Calculated properties

Crystal; Case; Theory; Remark; Shortest adsorbate-to-substrate F–Al bond distance [Å]
fluorine atom adsorbed on Al/Rh-terminated RhAl (110) with a prior F coverage of 9.9 per nm²; cell cross-section 1.01 nm^2; rev-vdW-DF2; "the surface itself rearranges; the layer rearranges into a lower form than its reference; the layer has a lower arrangement that the search missed; the search may have missed a lower arrangement of the layer; may include a further rebuilding of the surface"; 1.83